First-principles data

Calculations on La3Ni3Y4 (space group P6_3mc) with DFT (PBEsol) yield a ρ_calc of 6.25 g/cm^3 and a density of states at the Fermi level of 1.24 per eV per atom.